Computed values

MgBe2F6 (No. 15) by HSEsol => calculated Eg (direct) 9.80 eV, ρ_calc 2.23 g/cm^3, ΔE vs. competing phases 51 meV atom⁻¹
ordered Sr0.5Ca0.5Se (No. 166) by r2SCAN+rVV10 => total magnetic moment per atom 0.0 μB per atom
ordered ZnIn0.75Ga0.25AsTe (No. 1) by r2SCAN+rVV10 => ρ_calc 5.63 g/cm^3, ΔE vs. competing phases 39 meV atom⁻¹, atomization energy per atom 2.92 eV/atom
Fe4BeAs2 (No. 140) by r2SCAN => bulk modulus K 118 GPa
K8Ag8Mg8HfSn7O32 (No. 1), palladium at the silver position (Pd_Ag) by the study of a defect (r2SCAN+rVV10, along one configuration coordinate) => room-temperature spectral width of the acceptor emission 0.38 eV, defect Huang-Rhys factor S 5.5
Ti4N5 (I4/m) by r2SCAN => bulk modulus K 238 GPa
Cu3Zr8N8S6 (R-3m) by r2SCAN => E_f -1.6 eV/atom
Lu8O11 (No. 2), neutral missing lutetium atom (V_Lu) by r2SCAN => total magnetic moment difference (cell with one vacancy minus perfect cell) 1 μ_B
Sn2GeI6 (No. 70) by r2SCAN+rVV10 => bulk modulus K 15 GPa
RbBa3Ir6O19 (P-3m1) by r2SCAN => total magnetic moment per atom 0.0 μB per atom
Ga7As5Se3 (P213) by r2SCAN+rVV10 => surface energy weighted by Wulff facet area fractions 0.72 J m⁻², percentage of total facet area from the dominant form in the equilibrium morphology 99 %, flatness of the Wulff construction 1, elongation of the equilibrium crystal habit 1, Wulff crystal sphericity 0.91, formation energy of a 5-nanometer particle -0.375 eV/atom
Zr5O6S4 (No. 139) by G₀W₀@r2SCAN => calculated Eg,dir − Eg (G0W0, no excitonic effects) 0.00 eV